According to optB88-vdW//rev-vdW-DF2, the bond scission of adsorbed NH2N that gives NH2* and N* on iridium (211) (remark: the same calculation in rev-vdW-DF2 missed its lab check) has an activation barrier from the adsorbed reactant of 0.57 eV.
At the rev-vdW-DF2 level, cleavage of hydrogen from surface-bound SiHCl3, with SiCl3 and H both staying adsorbed, on tetragonal WSi2(112) terminated by silicon (remark: this method missed its lab check) shows an activation barrier from the adsorbed reactant of 0.46 eV and an energy of the transition state relative to the gas-phase reactant of 0.06 eV.
At the r²SCAN+rVV10//rev-vdW-DF2 level, the surface reaction SiClN(C(CH3)(NCH3))(CH3)(ads) → SiN(C(CH3)(NCH3))(CH3)(ads) + Cl(ads) on IrSi(011) with Si termination (lattice parameters b < a < c) (remark: the same calculation in rev-vdW-DF2 missed its lab check; the saddle has no imaginary mode on a rigid slab) shows an activation barrier from the adsorbed reactant of 0.57 eV.
According to optB88-vdW//rev-vdW-DF2, the elementary step CH3C(O)2CC(C)O* + * → CH3C(O)O* + CC(C)O* on Mo(110) (remark: the same calculation in rev-vdW-DF2 missed its lab check) has an activation barrier from the adsorbed reactant of 0.61 eV.